DFT (PBE) run on Ge3Si5Sn6 [Cm] finished: energy of formation = 0.1 eV/atom
rev-vdW-DF2 run on BiGeSbTe4 [R3m], nanosheet, N = 2 layers (remark: doubtful) finished: work function = 5.4 eV
DFT (PBE) run on AlAsIn3P3 [R3m], neutral P vacancy (V_P), 32-atom host supercell (remark: doubtful: the moment doesn't fit the electron count, so bands are partly filled on this k-mesh) finished: net spin moment of the cell = 0.851 μB, largest spin moment on one atom = 0.126 μB
LAK run on Ge5SSe2Te2 [R3m], (11-20) slab, thickness t = 8.0 Å finished: ionization energy = 4.6 eV